At the RPBE level, O diffusion along the Σ11 symmetric tilt grain boundary of fcc Cu with boundary plane (332) and tilt axis [1-10] (remark: the same calculation in r2SCAN missed its lab check) shows a solute segregation energy from the preferred site in bulk copper (negative for binding) of -0.84 eV.
According to rev-vdW-DF2, Al–I bond cleavage in surface-bound Al(N(CH3)2)3I, giving adsorbed Al(N(CH3)2)3 and adsorbed I, on Al-terminated D023 ZrAl3(110) has a breaking Al-I bond distance at the TS of 3.38 angstrom, an absolute value of the transition-state imaginary frequency, frozen slab of 43 cm^-1, a net charge on the adsorbate at the saddle point (Bader partitioning) of -1.21 e and a ΔZPE‡ (forward) of -0.02 eV.
At the HSE06-D3(BJ)//r2SCAN+rVV10 level, the reaction GaMe3 → GaMe2* + Me* (dissociative adsorption) on uncovered (10-10) face of ZnO in the wurtzite structure (1.34 nm² cell) (remark: not checked against measurements) shows an E_ads before reaction (negative = bound) of -1.81 eV and a reaction energy relative to the separated reactants of -1.76 eV.
According to LAK on r2SCAN geometries, an O atom (bonded to 4 In; 2.98 Å from the defect) at interstitial H (charge +1; as a hydroxyl; nearest metals Ga at 2.5 Å, In at 2.6 Å, In at 2.9 Å, In at 3.0 Å and In at 3.1 Å) in a-In-Ga-O (cation ratio In:Ga = 3:1) (remark: such values missed their lab check; a learned potential made the glass) has a nuclear quadrupole coupling constant C_Q of ¹⁷O of -1.90 MHz.
At the r2SCAN level, an O atom (bonded to 2 In and 2 Zn; 3.75 Å from the defect) at an O vacancy with one H 2.2 Å away (charge -1; as H on metal; the missing O was bonded to 2 In and 1 Zn; the metals nearest to the vacant site are Zn at 1.7 Å, In at 1.7 Å, In at 1.9 Å, Zn at 3.1 Å and Zn at 3.5 Å) in a-In-Zn-O (cation ratio In:Zn = 1:1) (remark: not checked against measurements; a learned potential made the glass; it may ionize in a larger cell; metals trap two of the electrons, and in HSE06 such forms are almost never as stable as charge +1; without the cell's charged background, about 0.2 eV higher per unit of positive charge; with the core hole its sign may differ) shows an O 1s binding energy shift in the initial-state approximation, relative to the O mean in the pristine film of -0.07 eV and a ΔEB(O 1s, initial state) with respect to the same site in the defect-free cell of -0.22 eV.
At the PBE0-D3(BJ) on r2SCAN+rVV10 geometries level, the reaction C-C + HBr → C-Br + H-C of one molecule with one C-C bond in hydrogenated amorphous carbon (a-C:H) with 36% H (modelled as C96H54) (at one 1.57 Å bond picked as typical, with the attacked C bonded to 1 H and 3 C, and the leaving C to 4 C at angles of 98°, 104° and 121° to the bond) (remark: the glass is a bond-switching model) shows a theoretical gamma-point energy gap of the simulation cell before exposure to the molecule of 3.67 eV and a theoretical reactant-state energy gap of the cell at the Gamma point (molecule alongside) of 3.57 eV.
At the harmonic transition-state theory on rev-vdW-DF2 level, the reaction HfCp2Cl* → HfCpCl* + (Cp)* on Hf/N-terminated HfN(100) (remark: this method missed its lab check on barriers) shows a log10 of the forward rate coefficient in s⁻¹ at 200 °C of 11.3, a log10 of the forward rate coefficient in s⁻¹ at 300 °C of 11.6, a log10 of the forward rate coefficient in s⁻¹ at 400 °C of 11.8 and a lg(k_rev/s⁻¹) at 300 °C, site-normalised, unit coverages of 7.6.
At the RPBE//r2SCAN+rVV10 level, SrO-terminated tetragonal SrTiO3(001), hydroxylated and reconstructed, with bridging OH (two Sr each) and lattice OH, plus 3.3 adsorbed HCl per nm² (1.21 nm² cell) (remark: a rebuilt layer, which a real surface needn't reach) shows a vacuum potential energy step change from the unmodified surface, relative to the deep-slab potential of 1.44 eV.
According to PBEsol on r2SCAN geometries, sodium impurity atoms dissolved in RuTi (Pm-3m, #221) (rich limits set by the pure elements or spontaneous vacancies, ignoring other compounds) (remark: the same calculation in r2SCAN missed its lab check; may not be converged with the cell's size; this route is in doubt) has an activation energy for Ti-vacancy-mediated diffusion at equilibrium under Ru-rich conditions, referenced to the most stable site of 5.22 eV and an equilibrium activation energy for diffusion by the Ti vacancy mechanism, relative to its most stable site (Ti-rich limit) of 7.63 eV.
At the HSE06 on r2SCAN geometries level, a Ga atom (bonded to 4 O; 3.26 Å from the defect) at an O vacancy (charge 0; the missing O was bonded to 1 In and 2 Ga; nearest metals Ga at 1.5 Å, In at 1.6 Å, Ga at 2.6 Å, Ga at 3.3 Å and In at 3.4 Å) in amorphous In-Ga oxide (In:Ga = 1:1) (remark: such values missed their lab check; a learned potential made the glass) shows a quadrupole interaction constant C_Q of the ⁷¹Ga nucleus of 16.7 MHz.
According to r2SCAN, a Si dangling bond (backed by three Si) near the interface of Al2O3 on Si(001) (0.9 Å into the Si from interface 1, the upper (001) face of Si against Al2O3, total charge -1, reaction: Si-H + H in a bond of the channel → bare Si + H2) (remark: one path at one site in one model; the bonds that change differ from those named; the same calculation in HSE06 missed its lab check) has an energy of the initial state relative to the neutral dangling bond alone, H2 in the gas and an electron at the conduction edge of Si of -0.72 eV and an energy of the transition state relative to the neutral dangling bond alone, H2 in the gas and an electron at the conduction edge of Si of 1.25 eV.
At the r2SCAN with half a core hole level, an O atom (of a hydroxyl; neighbours Ga at 1.91 Å (which has 5 O), Ga at 2.07 Å (5 O), In at 2.31 Å (6 O); H at 1.003 Å; 1.0 Å from the defect) at interstitial H (charge +1; as a hydroxyl; nearest metals Ga at 2.3 Å, Ga at 2.5 Å, Ga at 2.6 Å, In at 2.8 Å and In at 2.9 Å) in amorphous In-Ga oxide (In:Ga = 1:2) (remark: such values missed their lab check; a learned potential made the glass) shows an O K-edge XANES onset shift (same atom, with defect minus without) of 2.03 eV and an O K-edge NEXAFS centroid shift referenced to the same atom without the defect of 1.42 eV.
At the ωB97M-V/C-PCM//B3LYP-D4 level, acid-assisted (H3O⁺) Si–N bond breaking by H2O at SiF2-NH in the Si3N4 model ring SiF2NH(SiH2NH) in aqueous medium (3 further explicit waters, etchant at 1 mol/L, direct path with no adduct) (remark: this method missed its lab check; the change with temperature is unreliable; rough, as its top isn't a saddle; ωB97M-V's Si-N barriers are far below those from measured etch rates) shows a log10 of the reaction rate per bond in 1/s from the Eyring equation at 80 °C with 1 M etchant of 5.5 and a log10 of the reaction rate per bond in 1/s from the Eyring equation at 160 °C with 1 M etchant of 5.1.
At the ωB97M-V//ωB97X-D3(BJ) level, the gas-phase proton-transfer reaction HfCl4 + PH3 → Hf(PH2)Cl3 + HCl (remark: this method missed its lab check on activation energies) shows an activation enthalpy at 298 K relative to the separated reactants on the singlet surface of 150.2 kJ mol⁻¹.
At the PBEsol on r2SCAN+rVV10 geometries level, a shorted metal-ferroelectric-metal structure of Pca2_1 Hf0.5Zr0.5O2(001) with Ta-terminated TaN(111) as top and bottom electrodes (10 cation planes thick, ordered alloy, rock-salt TaN strained to fit the film, abrupt single-domain model, polarization counted from cubic fluorite) (remark: not checked against measurements; an electrode reconstructed) shows an out-of-plane electric field Ez inside the film (negative if antiparallel to P) of 3.1 MV/cm.
At the HSE06 level, W substituting for Ga, with H added, near the a-SiO2/a-InGaZnO4 interface (0.3 Å into the amorphous InGaZnO4 from interface 1) (remark: one site in one model; the glass itself may hold the carrier; the passivant doesn't stay bonded at the defect; an unsure charge correction; its depth differs with its charge; not checked against measurements) shows a +4/+3 trap level above the valence band edge of amorphous InGaZnO4 of 1.76 eV.
According to r2SCAN with semicore states, the 98 O atoms in amorphous In-Ga-Zn oxide (In:Ga:Zn = 3:1:1) (defect-free, quenched sample 6) (remark: such values missed their lab check; a learned potential made the glass) has an absolute oxygen-17 quadrupolar coupling C_Q averaged over all oxygen atoms of 3.36 MHz, a mean absolute ¹⁷O quadrupolar coupling constant C_Q over the 43 sites coordinated by 3 metal atoms of 4.65 MHz and a mean absolute ¹⁷O quadrupolar coupling constant C_Q over the 55 sites coordinated by 4 metal atoms of 2.35 MHz.
According to r2SCAN + one-dimensional multiphonon theory with HSE06 coupling, a Be dopant on a Ga site adjacent to a Mg dopant on a Ga site in wurtzite gallium nitride (net spin 1 μB at charge +1 and 0 μB at charge 0) (remark: one charge is never the lowest (negative U); the spin is unsure; one charge would lose its carrier to a band; from an extrapolated curve; such values missed their lab check badly, and real capture can be far faster) has a direct MPE hole capture cross section at 300 K (initial charge 0) of 2.4e-20 cm².
At the PBEsol ΔSCF on HSE06 geometries level, an O atom (bonded to 2 Si at 1.64 Å with an angle of 123°; 2.7 Å from the defect's centre; 3.6 Å into the amorphous SiO2 from the interface) at a Si dangling bond (backed by three O) with added OH (charge 0; 4.5 Å into the amorphous SiO2 from the interface) in a stack of SiO2 on Si0.75Ge0.25(110) strained to Si (remark: atoms' shifts narrowly missed their lab check; one small model of the interface) shows a core-level shift (CLS) of O 1s from its mean binding energy inside the pristine (defect-free) amorphous SiO2 of 0.14 eV, an O 1s core-level shift in the initial-state approximation, relative to the average for atoms inside the amorphous SiO2 in the absence of the defect of 0.37 eV and a core-hole screening part of the oxygen 1s XPS peak shift from the mean position inside the defect-free amorphous SiO2 layer of -0.23 eV.
At the PBEsol on HSE06 geometries level, B on Al's site next to O on N's site in wurtzite AlN (P63mc) (charge 0, spin 1/2, about Cs symmetry, nucleus: B with 3 N at 1.59 to 1.60 Å and 1 Al at 2.46 Å, part of the defect and with the most spin) shows a ¹¹B Fermi contact term A_iso of 93.6 MHz, a ¹¹B anisotropic hyperfine constant b (A∥ = a + 2b) of 30.3 MHz, a ¹¹B quadrupolar coupling constant CQ of -0.11 MHz and an integrated spin magnetization in the atom's Voronoi volume of 0.435 electrons.
At the DD-PBE0 on HSE06 geometries level, a Ni dopant on a Si site in sinoite (disilicon dinitride oxide) (charge -1, spin 3/2, about C1 symmetry, nucleus: Ni with 1 O at 1.78 Å and 3 N at 1.87 to 1.88 Å, part of the defect and with the most spin) (remark: transition-metal guests' couplings missed their lab check; the orbital term is left out, and may be large) shows a ⁶¹Ni anisotropic hyperfine coupling (A∥ − A_iso)/2 of -9.63 MHz.
According to r2SCAN, a Ta dopant on a Zr site adjacent to a vacant O site in monoclinic zirconia (charge -1, on the O site with 4 Zr at 2.15 to 2.27 Å) (remark: such values missed their lab check) has an O 1s EB(defective) − EB(pristine) in the initial-state picture for an atom 2.0 Å from the defect centre of 0.26 eV, an O 1s EB(defective) − EB(pristine) in the initial-state picture for an atom 2.2 Å from the defect centre of 0.10 eV, an O 1s EB(defective) − EB(pristine) in the initial-state picture for an atom 2.3 Å from the defect centre of -0.06 eV, an O 1s EB(defective) − EB(pristine) in the initial-state picture for an atom 2.6 Å from the defect centre of -0.13 eV, an O 1s EB(defective) − EB(pristine) in the initial-state picture for an atom 2.8 Å from the defect centre of -0.20 eV and an O 1s EB(defective) − EB(pristine) in the initial-state picture for an atom 3.1 Å from the defect centre of -0.23 eV.
At the HSE06 (partly with r2SCAN force constants) + T-matrix level, Fe on Hf's site in monoclinic HfO2 (P21/c) (charge -1, 5 unpaired electrons) (remark: not checked against measurements; the defect's scattering is probably a little low; a charged defect's resonance can depend on the cell's size; leaves out scattering by the defect's spin or reorientation; the host's anharmonic force constants fit less well than usual) shows a lowest resonant phonon-scattering frequency, sharp or broad, from the scattering phase shifts of 7.5 THz.
According to ωB97M-V/SMD//B3LYP-D4, aq. HO2⁻ oxidation of SiH(SiH3)2-SiH3 (Si-Si bond, Si cluster model) (no further explicit waters, etchant at 1 mol/L, multistep oxidation) (remark: this method missed its lab check; with so few waters the barrier may be far off) has a gas-phase electronic energy term in the Gibbs free energy barrier ΔG‡ at 25 °C of 28.0 kJ mol⁻¹, an implicit-solvent correction to the activation free energy at 25 °C of 2.5 kJ mol⁻¹, a ΔZPE‡ at 25 °C of -3.6 kJ mol⁻¹, a ΔH‡_thermal (25 °C, excl. ZPE) of -1.1 kJ mol⁻¹ and a ΔG‡ − ΔH‡ at 25 °C (entropic term, −TΔS‡) of 1.8 kJ mol⁻¹.
At the HSE06 on r2SCAN geometries level, an O atom (bonded to 1 In, 1 Ga and 1 Zn; to 2 Ga and 1 Zn without the defect; 2.89 Å from the defect) at an O vacancy with one H 2.3 Å away (charge -1; as H on metal; the missing O was bonded to 2 In and 2 Ga; the metals nearest to the vacant site are In at 1.8 Å, Ga at 2.2 Å, In at 2.4 Å, Ga at 2.4 Å and In at 2.8 Å) in non-crystalline In–Ga–Zn oxide with [In]:[Ga]:[Zn] = 3:2:1 (remark: such values missed their lab check; a learned potential made the glass; metals trap two of the electrons, and in HSE06 such forms are almost never as stable as charge +1) shows a nuclear quadrupole coupling constant C_Q of ¹⁷O of 4.54 MHz.
At the LAK on r2SCAN geometries level, a Ga atom (bonded to 4 O at 1.82 to 1.92 Å) in a-Ga-Zn-O (cation ratio Ga:Zn = 2:1) (defect-free, quenched sample 3) (remark: such values missed their lab check; a learned potential made the glass) shows a quadrupole interaction constant C_Q of the ⁷¹Ga nucleus of 21.5 MHz.
According to r2SCAN with HSE06 band edges, a Mo dopant on a Zn site in zinc-blende ZnS (F-43m, #216) has a zero-phonon line (ZPL) for hole capture at q = 0 of 2.08 eV, a Franck–Condon shift for hole capture at charge 0 of 0.42 eV, a mean phonon energy ħω for hole capture at q = 0 of 31 meV, a lower limit of the Huang-Rhys parameter for hole capture at q = 0 of 13.3, a classical energy barrier for hole capture by multiphonon emission at charge 0 of 1.65 eV and an emission FWHM at 300 K for hole capture in charge state 0 of 0.37 eV.
According to HSE06 on r2SCAN geometries, a Zn atom (bonded to 4 O; 3.59 Å from the defect) at an O vacancy (charge +2; the missing O was bonded to 2 Ga and 2 Zn; nearest metals Ga at 1.9 Å, Zn at 2.4 Å, Ga at 2.4 Å, Zn at 2.5 Å and Zn at 3.6 Å) in non-crystalline In–Ga–Zn oxide with [In]:[Ga]:[Zn] = 2:1:3 (remark: such values missed their lab check; a learned potential made the glass; includes a lasting rearrangement of the glass) has a ⁶⁷Zn NQCC (C_Q) of 18.4 MHz.
At the r2SCAN+rVV10 level, a wurtzite Zn0.67Mg0.33O(0001) film sandwiched between Si-terminated CoSi2(111) electrodes under short-circuit conditions (8 cation planes thick, ordered alloy with zigzag chains of the rarer cation, fluorite-type CoSi2 strained to fit the film, single domain, at the interface that the polarization points away from) (remark: not checked against measurements; an electrode reconstructed; an interface reacted) shows a Zn(film)–Si(electrode) contacts per unit interface area of 3.7 per nm², a min. contact length (film Zn to electrode Si) of 2.70 angstrom, a mean separation of film Zn and electrode Si atoms in contact across the interface of 2.74 angstrom, a Mg(film)–Si(electrode) contacts per unit interface area of 2.4 per nm², a min. contact length (film Mg to electrode Si) of 2.74 angstrom and a mean separation of film Mg and electrode Si atoms in contact across the interface of 2.86 angstrom.
At the r2SCAN+rVV10 level, an interstitial Cr atom in monoclinic arsenic triselenide (remark: this charge state isn't settled) shows a shortest Cr–Se bond length, q = +1 of 2.62 angstrom.
According to PBEsol at r2SCAN's lattice, a P dopant on a C site adjacent to a P dopant on a Si site in 4H-silicon carbide (4H polytype, charge 0, Cs symmetry, local vibrational mode: the 3rd highest of 3, mostly of atoms other than the defect's P, in a phonon gap) (remark: its lab check passed, but had no case like this) has a harmonic wavenumber of 696 cm^-1.
At the LAK on r2SCAN geometries level, an O atom (bonded to 1 In and 2 Ga at 1.86 to 2.18 Å) in non-crystalline In–Ga–Zn oxide with [In]:[Ga]:[Zn] = 1:2:1 (defect-free, quenched sample 5) (remark: such values missed their lab check; a learned potential made the glass) shows a nuclear quadrupole coupling constant C_Q of ¹⁷O of 5.15 MHz.